Simulation summary

F replacing Cu at the Σ5 [001](310) symmetrical tilt boundary of fcc Cu (0.20 nm² of boundary per F atom, tensile test along the boundary normal at T = 0 K, in-plane lattice constants held fixed, 40-site bicrystal, shortest in-plane dimension 3.6 Å, boundary separation 12 Å) was studied in RPBE (remark: not checked against measurements; a rearranged structure's, as it gave way in part first, so it may depend much on the loading steps; usually a few % past an instability), where its ideal tensile strength (the highest normal stress) equals 8.2 GPa.